Task: estimate the rVV10 result for GeSc2Se4 (R3m).
Answer: lowest q = 0 optical phonon frequency ν_opt (minus sign if imaginary) 29.56 cm^-1

Task: estimate the r²SCAN result for BrCl5Cs2Ge (I4mm) (uniaxial [110] strain of -0.8%).
Answer: lowest q = 0 optical phonon frequency ν_opt (minus sign if imaginary) 47.87 cm^-1

Q: What does GGA-PBEsol give for intermetallic CaCu4In (F-43m) (uniaxial [001] strain of +0.75%)?
A: The lowest q = 0 optical phonon frequency ν_opt (minus sign if imaginary) is 105.0 cm^-1.

Task: estimate the HSE result for Pd5AgTe (palladium silver telluride) (P4/mmm).
Answer: lowest q = 0 optical phonon frequency ν_opt (minus sign if imaginary) 89.00 cm^-1

Task: estimate the HSE result for intermetallic Pt5Pd (Cmmm).
Answer: lowest q = 0 optical phonon frequency ν_opt (minus sign if imaginary) 103.2 cm^-1

Task: estimate the r2SCAN+rVV10 result for r-BN (R3m) (+3% uniaxial strain along [11-20]).
Answer: lowest q = 0 optical phonon frequency ν_opt (minus sign if imaginary) 764.9 cm^-1

Task: estimate the r²SCAN result for KAlSiO4 (I-4) (+3.6% biaxial strain in the (110) plane).
Answer: lowest q = 0 optical phonon frequency ν_opt (minus sign if imaginary) 55.86 cm^-1, mean clamped-ion dielectric constant 2.230 and n_avg (long-wavelength limit, mean over directions) 1.493
In experiments on unstrained KAlSiO4 (kaliophilite), the refractive index is 1.532 (at 589 nm).

Q: What does optB88-vdW give for BaMg5P4 (P-3m1)?
A: The lowest q = 0 optical phonon frequency ν_opt (minus sign if imaginary) is 80.15 cm^-1.